Calculated properties

r2SCAN meta-GGA gives a neutral P-on-As antisite defect (site 2 of 2) in triclinic In2PAs (space group P1, no. 1) (32 atoms per supercell) an average outward displacement of the defect's nearest neighbors of -0.061 angstrom and a max. displacement of host atoms of 0.064 angstrom. r2SCAN meta-GGA predicts that a neutral La monovacancy (next to 7 Pt) in orthorhombic La4Pt3Au (space group Pmm2, no. 25) (32 atoms per supercell) has an average outward displacement of the defect's nearest neighbors of 0.182 angstrom and a max. displacement of host atoms of 0.367 angstrom. r2SCAN meta-GGA predicts that a neutral Cu-on-As antisite defect (next to 3 Ni) in hexagonal Sr2NiCuAs2 (space group P-6m2, no. 187) (24 atoms per supercell) has an average outward displacement of the defect's nearest neighbors of 0.058 angstrom and a max. displacement of host atoms of 0.058 angstrom. r2SCAN meta-GGA gives a neutral Cu monovacancy (next to 1 Au, 1 Cu, 1 Pd and 5 Sn) in monoclinic PdAu3Cu3Sn5 (space group Cm, no. 8) (36 atoms per supercell) an average outward displacement of the defect's nearest neighbors of -0.036 angstrom and a max. displacement of host atoms of 0.175 angstrom. r2SCAN meta-GGA predicts that a neutral La monovacancy in cubic CaLaCo4 (space group F-43m, no. 216) (24 atoms per supercell) has an average outward displacement of the defect's nearest neighbors of -0.094 angstrom and a max. displacement of host atoms of 0.561 angstrom. r2SCAN meta-GGA gives a neutral Mo vacancy in Zr2MoRh (space group P4/mmm) (32-atom cell) an average outward displacement of the defect's nearest neighbors of -0.044 angstrom and a max. displacement of host atoms of 0.044 angstrom. r2SCAN meta-GGA gives a neutral Ba monovacancy in rhombohedral Ba2SrZn2Ga2 (space group R-3m, no. 166) (28 atoms per supercell) an average outward displacement of the defect's nearest neighbors of 0.006 angstrom and a max. displacement of host atoms of 0.077 angstrom. DFT (PBEsol) predicts that a neutral F monovacancy in monoclinic CsSnF2Br (space group Cm, no. 8) (35 atoms per supercell) has an average outward displacement of the defect's nearest neighbors of -0.431 angstrom and a max. displacement of host atoms of 0.442 angstrom. r2SCAN meta-GGA gives a neutral W-on-vanadium antisite defect in cubic VW3 (space group Fm-3m, no. 225) (32 atoms per supercell) an average outward displacement of the defect's nearest neighbors of 0.016 angstrom and a max. displacement of host atoms of 0.016 angstrom. r2SCAN meta-GGA gives a neutral Li monovacancy in orthorhombic RbLiCl2 (space group Cmcm, no. 63) (48 atoms per supercell) an average outward displacement of the defect's nearest neighbors of -0.015 angstrom and a max. displacement of host atoms of 0.445 angstrom. r2SCAN meta-GGA predicts that a neutral Bi-on-Te antisite defect in orthorhombic In5Bi2Te (space group Fmm2, no. 42) (32 atoms per supercell) has an average outward displacement of the defect's nearest neighbors of -0.049 angstrom and a max. displacement of host atoms of 0.138 angstrom. r2SCAN meta-GGA gives a neutral P-on-Mn antisite defect in tetragonal MnNi5P (space group P4/mmm, no. 123) (28 atoms per supercell) an average outward displacement of the defect's nearest neighbors of -0.050 angstrom and a max. displacement of host atoms of 0.089 angstrom. r2SCAN meta-GGA gives a neutral P monovacancy in orthorhombic Ga4PAs3 (space group Amm2, no. 38) (32 atoms per supercell) an average outward displacement of the defect's nearest neighbors of -0.136 angstrom and a max. displacement of host atoms of 0.418 angstrom. r2SCAN meta-GGA gives a neutral Mn monovacancy (next to 6 Mn) in trigonal Nb3Mn8Si (space group P3m1, no. 156) (36 atoms per supercell) (remark: doubtful) an average outward displacement of the defect's nearest neighbors of -0.206 angstrom and a max. displacement of host atoms of 0.260 angstrom. r2SCAN meta-GGA predicts that a neutral C vacancy (site 3 of 4) in Hf2ZrC3 (space group P-3m1) (36-atom cell) has an average outward displacement of the defect's nearest neighbors of 0.111 angstrom and a max. displacement of host atoms of 0.111 angstrom. r2SCAN meta-GGA predicts that a neutral Al monovacancy (5-fold site) in tetragonal Sr2Ag4ZnAl3 (space group P-4m2, no. 115) (40 atoms per supercell) has an average outward displacement of the defect's nearest neighbors of 0.037 angstrom and a max. displacement of host atoms of 0.597 angstrom. r2SCAN meta-GGA predicts that a neutral As monovacancy (site 2 of 3) in monoclinic In3Al2As5 (space group C2/m, no. 12) (30 atoms per supercell) has an average outward displacement of the defect's nearest neighbors of 0.233 angstrom and a max. displacement of host atoms of 0.302 angstrom. r2SCAN meta-GGA predicts that a neutral Ba monovacancy in rhombohedral Ba2SrReO6 (space group R-3, no. 148) (30 atoms per supercell) has an average outward displacement of the defect's nearest neighbors of 0.141 angstrom and a max. displacement of host atoms of 0.208 angstrom. r2SCAN meta-GGA gives a neutral Ag monovacancy (next to 7 Ag and 5 Al) in orthorhombic Ag4Al3 (space group Immm, no. 71) (35 atoms per supercell) an average outward displacement of the defect's nearest neighbors of -0.051 angstrom and a max. displacement of host atoms of 0.113 angstrom. r2SCAN meta-GGA predicts that a neutral Fr monovacancy in monoclinic FrAsH (space group C2/m, no. 12) (36 atoms per supercell) has an average outward displacement of the defect's nearest neighbors of -0.118 angstrom and a max. displacement of host atoms of 0.603 angstrom. r2SCAN meta-GGA predicts that a neutral Pt vacancy (site 2 of 3) in Ti5Pt5Ge3Si2 (space group Imm2) (30-atom cell) has an average outward displacement of the defect's nearest neighbors of -0.140 angstrom and a max. displacement of host atoms of 0.310 angstrom. r2SCAN meta-GGA predicts that a neutral Zr monovacancy (site 1 of 3) in monoclinic HfZr3O8 (space group Cm, no. 8) (36 atoms per supercell) has an average outward displacement of the defect's nearest neighbors of 0.197 angstrom and a max. displacement of host atoms of 0.457 angstrom. r2SCAN meta-GGA predicts that a neutral Cu-on-Pd antisite defect in rhombohedral LaPdCuZn (space group R3m, no. 160) (32 atoms per supercell) has an average outward displacement of the defect's nearest neighbors of -0.020 angstrom and a max. displacement of host atoms of 0.065 angstrom. r2SCAN meta-GGA gives a neutral Ga vacancy in AgGaGeSe4 (space group I-4) (56-atom cell) an average outward displacement of the defect's nearest neighbors of -0.550 angstrom and a max. displacement of host atoms of 0.932 angstrom.